First-principles data

Task: estimate the LAK on r2SCAN geometries result for an O atom (bonded to 1 In, 1 Ga and 1 Zn at 1.83 to 2.06 Å) in amorphous InGaZnO4 (a-InGaZnO4) (defect-free, melt-quenched sample 5) (remark: such values missed their lab check; a learned potential made the glass; the sign means little, as η is near 1).
Answer: electric quadrupole coupling constant C_Q of the O-17 nucleus -4.20 MHz